With PBEsol, we obtain for Zn diffusion along the coincidence interface of Cu(111) with Ru(0001) (13:12 surface unit cells, twist angle 16.1°, in-plane strain in Ru of -2.7% and -2.7%) (remark: the same calculation in r2SCAN missed its lab check; an idealized interface) a substitutional Zn energy relative to the most stable Zn site there of 0.00 eV, an excess energy of the Zn_Cu–V_Cu defect complex over the most favorable Zn state there of 0.86 eV and a ΔE of the Zn interstitial or interstitialcy vs. the most stable Zn configuration there of 2.06 eV.